DFT results

gaseous SnH2(OMe)2, name: dihydridodimethoxotin
functional: ωB97M-V without VV10//ωB97X-D3(BJ)
net dipole moment: 0.68 D

M-phase (P21/c) ZrO2 (001) film with 12 layers of metal ions and vacuum on both sides, nothing adsorbed on either face
functional: r²SCAN+rVV10
remark: not checked against measurements
layer-averaged cation Bader charge (cation layer 1 from the surface, mean of top and bottom): 2.60 e
layer-averaged cation Bader charge (cation layer 2 from the surface, mean of top and bottom): 2.67 e
layer-averaged cation Bader charge (cation layer 3 from the surface, mean of top and bottom): 2.67 e
layer-averaged cation Bader charge (cation layer 4 from the surface, mean of top and bottom): 2.67 e
layer-averaged cation Bader charge (cation layer 5 from the surface, mean of top and bottom): 2.67 e
layer-averaged cation Bader charge (cation layer 6 from the surface, mean of top and bottom): 2.67 e

single Ag atom on suspended single-layer 1H-MoS2 with one V_S in the top face, saddle-point geometry for through-sheet diffusion
functional: r²SCAN+rVV10
z − z_mid, with z_mid the mid-plane of the sheet: -0.18 angstrom
QB(Ag): 0.03 e
Hirshfeld spin population of Ag, N↑ − N↓: 0.05 μB
net spin magnetization: 1 μB
shortest silver–sulfur distance: 2.37 angstrom
shortest silver–molybdenum distance: 2.45 angstrom

bare W(110) slab, Ru atom (bonded to 6 C, and to 3 W of the surface) of intact adsorbed Ru(EtCp)2, adsorption density 0.88 nm⁻²
functional: RPBE ΔSCF on r²SCAN+rVV10 geometries
remark: its lab check passed, but had no case like this; partly dissociated, with a bond stretched by over 18%; its calibration, in a metal, may not carry over; less sure for a transition metal in a compound
binding energy of the Ru 3d5/2 photoemission line (zero at the Fermi level, calibrated using one measured line): 279.75 eV

the gas-phase dissociative ionization e⁻ + SiMe2(nBu) → SiMe(nBu)⁺ + CH3 + 2 e⁻
functional: ωB97M-V//ωB97X-D3(BJ)
remark: not checked against measurements
thermodynamic threshold (T = 0 K): 9.77 eV

surface decomposition of SiCl2I2* to SiClI2* + Cl* on the Si termination of tetragonal-phase WSi2(112)
functional: harmonic transition-state theory on r²SCAN+rVV10//rev-vdW-DF2
remark: the same calculation in rev-vdW-DF2 missed its lab check on barriers; further bonds break past the saddle
log10 of the backward rate constant in site⁻¹ s⁻¹ at 300 °C and unit coverages: -2.0
log10 of the reactive sticking coefficient at 300 °C: 0.0

low quartz (silicon(IV) oxide), Fe_Si, charge -2, spin 2, about C2 symmetry, nucleus: O with 1 Si at 1.56 Å and 1 Fe at 1.95 Å, 1.95 Å from the atom with the most spin, mean of 2 alike
functional: PBEsol on HSE06 geometries
a_iso(¹⁷O): -9.25 MHz
oxygen-17 anisotropic hyperfine constant b, defined by A∥ = a + 2b: -1.50 MHz
CQ(¹⁷O): -2.43 MHz
∫(ρ↑ − ρ↓) dV over the atom's Voronoi cell: 0.092 electrons

melt-quenched amorphous InGaZnO4 (quench rate 270 K/ps), Zn atom (bonded to 5 O at 1.99 to 2.20 Å), quenched structure 7, no defects
functional: LAK on r²SCAN geometries
remark: such values missed their lab check; a learned potential made the glass
⁶⁷Zn quadrupolar coupling constant C_Q: 22.9 MHz

SiI2(ads) on TiSi2(111) (C54 phase, Si termination) with a precoverage of 17.6 Si/nm², periodic surface cell of 1.36 square nanometres
functional: r²SCAN+rVV10//rev-vdW-DF2
remark: the same calculation in rev-vdW-DF2 missed its lab check on clean surfaces; the surface itself rearranges; the layer rearranges into a lower form than its reference; the layer has a lower arrangement that the search missed; the search may have missed a lower arrangement of the layer
binding energy to the surface (negative if bound): -3.32 eV

dissociation of adsorbed BH3 into adsorbed BH2 and H on Cu(111)
functional: harmonic transition-state theory on rev-vdW-DF2
remark: this method missed its lab check on barriers
log10 of the forward rate constant in s⁻¹ at 200 °C: 7.1
log10 of the forward rate constant in s⁻¹ at 300 °C: 8.2
log10 of the forward rate constant in s⁻¹ at 400 °C: 9.0
log10 of the backward rate constant in site⁻¹ s⁻¹ at 300 °C and unit coverages: 11.5
log10 of the reactive sticking coefficient at 300 °C: 0.0

extra In atom in organosilicate glass (SiCOH) with one methyl group to three Si, q = +2, EF = Eg/2 above the VBM, average of the lowest-energy sites of all cells
functional: PBEsol on r²SCAN geometries
remark: not checked against measurements; the glass is a bond-switching model
solution energy relative to bulk In: 4.38 eV
E_sol (ref. free In atom): 1.66 eV

one W atom on free-standing monolayer 1H-WS2 with a vacancy of one W and all its six S neighbours, adatom binding site, substrate supercell of 74 atoms
functional: r²SCAN+rVV10
HOMO energy relative to the vacuum level on the atom's side: -5.63 eV
lowest unoccupied eigenvalue aligned to the electrostatic vacuum potential on the atom's side: -5.29 eV

substitutional Al on the Ta site in amorphous Ta2N, averaged over sites
functional: RPBE on r²SCAN geometries
remark: not checked against measurements; a learned potential made the glass; sites were chosen for an easy hop of the host's atom
vacancy binding energy, Eb, with a neighbouring Ta vacancy (positive if attractive): 0.06 eV
barrier to jump into a neighbouring Ta vacancy: 0.34 eV
activation energy of the vacancy hop relative to that of Ta itself (difference in barriers minus vacancy binding): -0.50 eV

hydrogen-terminated silicon (111) with one hydrogen atom on each outermost silicon atom, O atom (bonded to 2 Si of the surface) of reacted N2O (split into N2 (with no bond to the surface) and O (on Si)), adsorption density 0.87 nm⁻²
functional: r²SCAN ΔSCF on r²SCAN+rVV10 geometries
remark: not checked against measurements; other products may be lower
O 1s binding energy shift relative to O bonded to N in gas-phase N2O: -5.99 eV
initial-state component of the O 1s binding energy shift with respect to O bound to N in gaseous N2O: -2.62 eV
screening contribution to the O 1s binding energy shift with respect to O bound to N in gaseous N2O: -3.37 eV

reaction 1/2 [CoCl2]2(g) + 3 SiH3CH3(g) → CoSi2(s) + SiCl2(g) + 3 H2(g) + 3 CH4(g)
functional: r²SCAN+rVV10//rev-vdW-DF2
remark: this method missed its lab check, putting depositions too far uphill
electronic reaction energy ΔEr: -2.51 eV
ΔrG at 200 °C, pi = 1 bar for every gas: -4.10 eV
ΔrG at 300 °C, pi = 1 bar for every gas: -4.43 eV
ΔrG at 400 °C, pi = 1 bar for every gas: -4.76 eV

gas-phase EI fragmentation pathway CrBr4 + e⁻ → CrBr3 + Br⁺ + 2e⁻
functional: PBE0-D3(BJ)//ωB97X-D3(BJ)
remark: not checked against measurements
thermodynamic threshold (T = 0 K): 13.62 eV

the gas-phase dissociation TiO(OH) → TiO + OH
functional: PBE0-D3(BJ)//ωB97X-D3(BJ)
remark: not checked against measurements
0 K bond dissociation energy: 4.45 eV

gaseous InMeF(dmp), name: (3-dimethylaminopropyl)fluoro(methyl)indium
functional: ωB97X-D3(BJ)
shortest central atom–ligand distance d(In–C): 2.134 angstrom
center-to-ligand d_max(In–C): 2.151 angstrom
In–F distance: 2.014 angstrom
In–N distance: 2.338 angstrom
θ_C-In-C: 142 deg
min ∠C-In-F: 106 deg

the Σ19 (331)[1-10] symmetric tilt grain boundary in bcc Ta
functional: r2SCAN
remark: may depend on the cell's size
minimum Ta-Ta internuclear distance: 2.62 angstrom

one W atom on free-standing monolayer 1H-TaS2 with one S vacancy in the upper face, where it lands from above, in a periodic sheet of 47 atoms
functional: rev-vdW-DF2
electron work function at the surface on the atom's side: 5.70 eV

am-Al2O3 with a surface F concentration of 7.2 at./nm², C atom (in CH3; bonded to 3 H, and to Al of the surface) of reacted AlMe3 (split into C2H6Al (on F) and CH3 (on Al)), adsorption density 0.90 nm⁻²
functional: r²SCAN+rVV10
remark: one small patch, and a learned potential made the glass; the surface is metastable, as it has a lower form; other products may be lower
internuclear distance of the carbon-hydrogen bond: 1.09 angstrom
interatomic distance of the C-Al bond (adsorbate to substrate): 1.93 angstrom
height relative to the topmost heavy atom of the surface before adsorption: 0.7 angstrom

La,Ti-codoped polar orthorhombic (Pca2_1) ZrO2 with La on 6.25% and Ti on 3.12% of the cation sites and compensating vacancies on 1.56% of the O sites, cell and ions relaxed to zero stress, single Zr29La2TiO63 SQS cell, single-domain state, 1 along the long axis, 3 along P measured from the fluorite phase
functional: PBEsol
remark: not checked against measurements
piezoelectric strain constant d33: -2.8 pm/V
piezoelectric strain constant d31: -2.9 pm/V
piezoelectric strain constant d32: -3.5 pm/V
piezoelectric strain constant d15: -4.4 pm/V
piezoelectric strain constant d24: 10.5 pm/V
effective thin-film piezoelectric constant d33,f, clamped in plane, along c: -4.92 pm/V

gas-phase ligand exchange Rh(C2H4)2(acac) + Al(CH3)3 → Rh(C2H4)2(CH3) + Al(acac)(CH3)2, acac: acetylacetonate
functional: PW6B95-D3(BJ)//ωB97X-D3(BJ)
remark: not checked against measurements
heat of reaction ΔH at 298 K: -91.1 kJ/mol

Mo(100) slab, initially bare, with Cl surface coverage of 1.3 atoms per square nanometre, reaction HCl(g) → Cl(surface) + 1/2 H2(g), in-plane supercell area: 0.79 nm2
functional: r²SCAN+rVV10
remark: this method missed its lab check; a rebuilt layer, which a real surface needn't reach; r2SCAN+rVV10's magnetism here may be an artefact
average reaction energy from zero to this coverage: -2.50 eV